Task: estimate the rev-vdW-DF2 result for Sb2B3As5 (Fmm2) (at 0.5 GPa).
Answer: length of lattice vector b 19.41 Å, calculated density 5.617 g/cm3, average nearest-neighbor distance 2.168 Å and ⟨d⟩ from the Sb site to its 8 NNs 2.937 Å